formula, symmetry, system, functional, remark, result
Hg7Al, Fm-3m, -, GGA-PBEsol, -, electronic density of states near the Fermi level (within about 0.2 eV) 0.330 states/eV per atom
Hf6Co4Si3Ge3, Amm2, -, GGA-PBEsol, -, average volume per atom 15 Å3/atom
Ga4In4P5As3, Pmm2, -, PET-OMat-S (machine-learned potential), -, lowest q = 0 optical phonon frequency ν_opt (minus sign if imaginary) 43.32 cm-1
V3Ru2Fe2, C2/m, "spiral order, spins rotating in 120° steps", r²SCAN, doubtful, energy difference E − E(ferromagnetic start) 183.0 meV per Fe atom
Hf2TaSe6, R-3, -, rev-vdW-DF2, -, electronic density of states near the Fermi level (within about 0.2 eV) 0.399 states/eV per atom
Pd2CuSn, Fm-3m, at a pressure of 4 GPa, OFR2, -, average volume per atom 15 Å3/atom
Ga2AlN3, P3m1, -, HSE, -, average volume per atom 11 Å3/atom
Ru5Co, Cmmm, -, GGA-PBEsol, -, mass density 12.17 g/cm³; ⟨dNN⟩ 2.611 Å; a-axis length 3.723 Å; b 11.12 Å; c-axis lattice parameter 3.720 Å; mean Ru-site bond distance (CN = 12) 2.630 Å
EuLiP, P6_3/mmc, -, HSE, -, calculated energy band gap 0.0 eV
Nb10Pb7, P-31m, -2.4% equibiaxial strain in (0001), HSE, -, calculated energy band gap 0.0 eV
TaRuP, Pnma, -, MS-PBEl, -, electronic density of states near the Fermi level (within about 0.4 eV) 0.329 states/eV per atom
CoPt2PdGe4, Pm, -, GGA-PBEsol, -, heat of formation -0.5 eV atom⁻¹
CsLaS2, R-3m, +1.6% equibiaxial strain in (11-20), GGA-PBEsol, doubtful, hole conductivity effective mass (directional harmonic mean) 0.794 m0
In4Al2NAs5, P3m1, at a pressure of 3 GPa, TASK, doubtful: so small a gap may close between the k-points, median energy of optical transitions 5.008 eV
MgSnB4, P6/mmm, -, GGA-PBEsol, -, bulk modulus K 121 GPa
Ti4CrN4, I4/m, +2.4% equibiaxial strain in (001), HSE, -, electronic density of states near the Fermi level (within about 0.2 eV) 0.315 states/eV per atom; spin polarization around the Fermi energy 6.38 %; largest local spin magnetic moment μ_spin 2.851 μ_B; energy difference ΔE with respect to the unstrained lattice 14.92 meV atom⁻¹; half-trace of the in-plane stress tensor (compression negative) 9.358 GPa